Calculated properties

We ran r2SCAN on LaZn2Ga2 (I4/mmm) and found that its volume per atom is 19.5 Å³ per atom.
When AgRhS$_2$ (R$\bar{3}$m) is calculated with r²SCAN, averaged at 300 K, the ⟨m$_h$*⟩ is 1.31 m0.